| Formula | Space group | Method | Volume [Å³/atom] |
|---|---|---|---|
| monoclinic Al₉Mn₃Ca | C2/m | r²SCAN | 16.0 |